{"formula": "LiNb3I8", "sg": "P3m1", "xc": "r2SCAN+D4", "volume [Å3/atom]": 32.1}